Simulation summary

Calculations on Na2Mg2P3O9N (space group P2_13) (for T = 300 K) with r2SCAN yield a Λ_median of heat-carrying phonons of 31 nm, a median v_g of heat-carrying phonons of 3.7 km/s and a median phonon lifetime (heat-carrying modes) of 8.3 ps.
With r2SCAN, we obtain for Zn2Sn2AsP3 (space group C2) (for T = 600 K) a Λ_median of heat-carrying phonons of 210 nm, a median v_g of heat-carrying phonons of 2.8 km/s and a median phonon lifetime (heat-carrying modes) of 71 ps.
With r²SCAN+U, we obtain for Ni3PdO6 (space group R3) (for T = 600 K) a Λ_median of heat-carrying phonons of 30 nm, a median v_g of heat-carrying phonons of 3.7 km/s and a median phonon lifetime (heat-carrying modes) of 6.1 ps.
With r²SCAN+U, we obtain for spinel tricobalt tetroxide (for T = 300 K) a Λ_median of heat-carrying phonons of 210 nm, a median v_g of heat-carrying phonons of 4.0 km/s and a median phonon lifetime (heat-carrying modes) of 47 ps.
Calculations on Ba3Nb2VO9 (space group P-3m1) (for T = 600 K) with r²SCAN+U yield a Λ_median of heat-carrying phonons of 25 nm, a median v_g of heat-carrying phonons of 3.1 km/s and a median phonon lifetime (heat-carrying modes) of 7.8 ps.
Calculations on ordered Hf0.5Zr0.5O2 (space group Cmmm) (for T = 600 K) with r2SCAN yield a Λ_median of heat-carrying phonons of 14 nm, a median v_g of heat-carrying phonons of 3.5 km/s and a median phonon lifetime (heat-carrying modes) of 3.8 ps.
With r2SCAN, we obtain for lithium zinc silicate (space group Pmn2_1) (for T = 300 K) a Λ_median of heat-carrying phonons of 110 nm, a median v_g of heat-carrying phonons of 3.4 km/s and a median phonon lifetime (heat-carrying modes) of 26 ps.
With r2SCAN, we obtain for KPrPdO3 (space group C2/m) (for T = 300 K) a Λ_median of heat-carrying phonons of 37 nm, a median v_g of heat-carrying phonons of 3.0 km/s and a median phonon lifetime (heat-carrying modes) of 11 ps.
Calculations on SrCaZnSbP (space group Cmc2_1) (for T = 300 K) with r²SCAN+rVV10 yield a Λ_median of heat-carrying phonons of 24 nm, a median v_g of heat-carrying phonons of 2.3 km/s and a median phonon lifetime (heat-carrying modes) of 11 ps.
Calculations on hexagonal antiperovskite Ba3SbN (for T = 300 K) with r²SCAN+rVV10 yield a Λ_median of heat-carrying phonons of 6.5 nm, a median v_g of heat-carrying phonons of 2.0 km/s and a median phonon lifetime (heat-carrying modes) of 4.1 ps.
With r²SCAN+U, we obtain for NaGe2VO6 (space group C2/c) (for T = 600 K) a Λ_median of heat-carrying phonons of 8.8 nm, a median v_g of heat-carrying phonons of 3.3 km/s and a median phonon lifetime (heat-carrying modes) of 2.5 ps.
Calculations on hexagonal Gd2O2S (space group P-3m1) (at 600 K) with r2SCAN yield a Λ_median of heat-carrying phonons of 29 nm, a median v_g of heat-carrying phonons of 2.6 km/s and a median phonon lifetime (heat-carrying modes) of 11 ps.
With r2SCAN, we obtain for γ-Ge3N4 (space group Fd-3m) (at 300 K) a Λ_median of heat-carrying phonons of 270 nm, a median v_g of heat-carrying phonons of 5.3 km/s and a median phonon lifetime (heat-carrying modes) of 45 ps.
With r2SCAN, we obtain for Ru3IrO8 (space group Immm) (at 300 K) a Λ_median of heat-carrying phonons of 180 nm, a median v_g of heat-carrying phonons of 3.9 km/s and a median phonon lifetime (heat-carrying modes) of 37 ps.
With r2SCAN, we obtain for La3ONS2 (space group C2/m) (for T = 300 K) a Λ_median of heat-carrying phonons of 48 nm, a median v_g of heat-carrying phonons of 2.4 km/s and a median phonon lifetime (heat-carrying modes) of 18 ps.
With r²SCAN+rVV10, we obtain for Cs2PdSb2 (space group Cmcm) (for T = 300 K) a Λ_median of heat-carrying phonons of 4.6 nm, a median v_g of heat-carrying phonons of 1.2 km/s and a median phonon lifetime (heat-carrying modes) of 4.1 ps.
Calculations on Ti7SiN8 (space group Fm-3m) (for T = 300 K) with r2SCAN yield a Λ_median of heat-carrying phonons of 77 nm, a median v_g of heat-carrying phonons of 5.3 km/s and a median phonon lifetime (heat-carrying modes) of 14 ps.
With r2SCAN, we obtain for MoAl4 (space group Cm) (for T = 600 K) a Λ_median of heat-carrying phonons of 8.7 nm, a median v_g of heat-carrying phonons of 3.6 km/s and a median phonon lifetime (heat-carrying modes) of 2.4 ps.
With r²SCAN+rVV10, we obtain for LaSeCl (space group Pnma) (for T = 300 K) a Λ_median of heat-carrying phonons of 15 nm, a median v_g of heat-carrying phonons of 2.2 km/s and a median phonon lifetime (heat-carrying modes) of 6.5 ps.
Calculations on In2SeS2 (space group I4_1md) (for T = 300 K) with r²SCAN+rVV10 yield a Λ_median of heat-carrying phonons of 29 nm, a median v_g of heat-carrying phonons of 1.4 km/s and a median phonon lifetime (heat-carrying modes) of 22 ps.
With r2SCAN, we obtain for zincblende aluminum phosphide (space group F-43m) (for T = 600 K) a Λ_median of heat-carrying phonons of 75 nm, a median v_g of heat-carrying phonons of 4.3 km/s and a median phonon lifetime (heat-carrying modes) of 13 ps.
Calculations on PbFCl-type barium fluorobromide (for T = 600 K) with r²SCAN+rVV10 yield a Λ_median of heat-carrying phonons of 6.2 nm, a median v_g of heat-carrying phonons of 1.8 km/s and a median phonon lifetime (heat-carrying modes) of 3.6 ps.
Calculations on Na3AuO2 (space group P4_2/mnm) (for T = 300 K) with r2SCAN yield a Λ_median of heat-carrying phonons of 24 nm, a median v_g of heat-carrying phonons of 1.8 km/s and a median phonon lifetime (heat-carrying modes) of 10 ps.
With r²SCAN+U, we obtain for Mg3MnO2(BO3)2 (space group C2/m) (for T = 600 K) a Λ_median of heat-carrying phonons of 14 nm, a median v_g of heat-carrying phonons of 4.4 km/s and a median phonon lifetime (heat-carrying modes) of 3.0 ps.